formula	theory	remark	result
amorphous Si84Ca16 oxynitride with 72% N	DFT (r2SCAN)	a learned potential made the glass	static dielectric constant 8.934
a-Ta<sub>0.5</sub>Ti<sub>0.35</sub>Bi<sub>0.15</sub>O<sub>2.175</sub>	r2SCAN+rVV10	a learned potential made the glass	mass density 6.78 g/cm3
a-Zr<sub>0.94</sub>Al<sub>0.06</sub>O<sub>1.97</sub>	r2SCAN+rVV10	a learned potential made the glass	harmonic specific heat at 500 K 0.556 kJ/(kg K); harmonic specific heat at 600 K 0.574 kJ/(kg K)
a-Y<sub>0.93</sub>Hf<sub>0.07</sub>O<sub>1.53</sub>	r2SCAN with HSE06's shift	a learned potential made the glass	calculated Tauc band gap 5.266 eV; index of refraction at 633 nm 2.004